Compound; Space group; Method; Result
Ra(IO3)2; C2/c; r2SCAN+SOC; "energy separation of the spin-split valence bands 0.00 meV; k-linear spin-splitting coefficient of the valence band 0.00 eV Å; spin splitting Δ_CB 0.00 meV; linear spin-splitting coefficient of the conduction band 0.00 eV Å"
silver(I) selenide (Ag2Se); P212121; r2SCAN; "average Bader volume of Ag 18.6 Å3; average Bader volume of Se 23.2 Å3"
Ce3N2Te2; C2/m; HSE06; calculated smallest direct band-gap energy E_g,dir 1.27 eV
Sc4ON; Imma; r2SCAN; ΔE_f -1.8 eV per atom
CoC8O4F4·4H2O; P-1; r2SCAN+U+rVV10; "Co 3d orbital occupancy per atom 7.2; mean energy of the filled cobalt 3d states measured from the valence band edge -1.98 eV; H 1s orbital occupancy per atom 0.4; mean energy of the filled hydrogen 1s states measured from the valence band edge -7.72 eV; C 2p orbital occupancy per atom 2.1; mean energy of the filled carbon 2p states measured from the valence band edge -5.71 eV"
CaTaIr2; P4/mmm; r2SCAN; "R(450 nm) 49 %; R(550 nm) 48 %; R(633 nm) 47 %; R(650 nm) 48 %"
GaV2O4; I41/amd; r2SCAN+U; "Ga 4s partial density of states at the Fermi level per eV per Ga atom 0.005; Ga 4p partial density of states at the Fermi level per eV per Ga atom 0.009; V 3d partial density of states at the Fermi level per eV per V atom 0.39; O 2p partial density of states at the Fermi level per eV per O atom 0.028"
Hf3Mo2Pt; P-3m1; r2SCAN; "wavelength of the reflectance dip 390 nm; R at the reflectance dip 47 %"
Cu6AlO8Cl; R-3m; r2SCAN; magnetization M 0.2 Bohr magnetons per atom
RbZn2(BO3)Cl2; R32; r2SCAN; "elastic tensor component C11 94.3 GPa; elastic tensor component C12 38.8 GPa; elastic tensor component C13 20.5 GPa; elastic tensor component C33 28.8 GPa; elastic tensor component C44 7.1 GPa; elastic tensor component C14 3.9 GPa"
C6H4BrHgNO2; C2/c; r2SCAN+rVV10; "effective mass of electrons in the layer plane 1.0 m_0; m_e* (DOS) 1.1 m_0; effective conduction band density of states (300 K) 2.8e+19 per cm³; energy separation between the two lowest conduction bands 0.02 eV; hole effective mass m_p* 6.2 m_0; in-plane hole mass 4.7 m_0"
Ag3MnBr2F6; C2/m; HSE06; "max abs(m) in Mn atomic spheres 2.54 μB; max abs(m) in Ag atomic spheres 0.35 μB; max abs(m) in Br atomic spheres 0.15 μB"